First-principles data

- cubic Mo (space group Im-3m), off-center N on the Mo site: PBEsol + defect scattering theory specific residual resistivity (dilute limit) 7.43 μΩ cm per at.%
- a shorted capacitor of wurtzite AlN (0001) between Al(001) electrodes, 8 cation planes thick, fcc Al strained to fit the film, abrupt single-domain model: PBEsol on r2SCAN+rVV10 geometries (remark: the same calculation in HSE06 missed its lab check; an electrode reconstructed) electron barrier Φe at the interface with negative bound polarization charge 1.83 eV, n-type SBH (polarization into the interface) 1.85 eV, EF − EV at the interface that the polarisation points away from 2.39 eV, p-type SBH (polarization into the interface) 2.38 eV
- diamond cubic Si (space group Fd-3m), interstitial F paired with interstitial F (F(i)–F(i)), charge 0, atom: F with 2 Si at 1.74 to 2.13 Å and 1 F at 2.19 Å, part of the defect: HSE06 ΔSCF on r2SCAN geometries (remark: such values missed their lab check, which had only other elements; one k-point can split like atoms by about 0.3 eV) F 1s BE shift referenced to the F_i defect with charge +1 -2.22 eV
- SiO2 on 4H-SiC(11-20), Si atom (bonded to 4 C at 1.83 to 1.89 Å; 2.7 Å from the defect's centre; 5.0 Å into the 4H-SiC from the interface) at interstitial C (charge +2; 7.3 Å into the 4H-SiC from the interface) in a stack: PBEsol ΔSCF on HSE06 geometries (remark: atoms' shifts narrowly missed their lab check; one small model of the interface; the frozen core made Si's shifts 12% too large in test molecules) shift in the silicon 2p core-electron binding energy from its mean inside the pristine 4H-SiC 1.08 eV, initial-state term of the Si 2p XPS chemical shift, measured from the mean peak position within the 4H-SiC of the defect-free model 1.20 eV, screening term in ΔEB(Si 2p), with the mean line inside the defect-free 4H-SiC taken as zero -0.12 eV